Simulation summary

An In atom (bonded to 4 O; 3.43 Å from the defect) at interstitial H (charge -1; as H on metal; nearest metals Ga at 1.7 Å, Zn at 1.8 Å, Ga at 3.1 Å, In at 3.4 Å and In at 3.5 Å) in low-density amorphous InGaZnO$_4$ (4.75 g/cm³) was studied in r²SCAN (remark: such values missed their lab check, which had only other elements; a learned potential made the glass; usually not the lowest form at this charge), where its quadrupole coupling C_Q of ¹¹⁵In equals 266 MHz and its field-gradient asymmetry η equals 0.62.